hydroxyl-terminated beta-Ga2O3 (010) surface carrying 5.8 OH/nm² at terminal sites and 5.8 OH/nm² at bridging sites, surface Ga atom (bonded to 5 O, and to O of the adsorbate; 1.7 Å below the adsorbate-free surface's top heavy atom) beside the adsorbed product of the step O-ZnEt* + H2O → O-Zn(OH)* + C2H6 (earlier: ZnEt2 binds at O-H and loses Et as C2H6), coverage 0.73 per nm² by PBEsol ΔSCF on r2SCAN+rVV10 geometries (remark: its lab check passed, but had no case like this; the product may have lower forms) => Ga 2p3/2 CLS relative to the substrate component 0.10 eV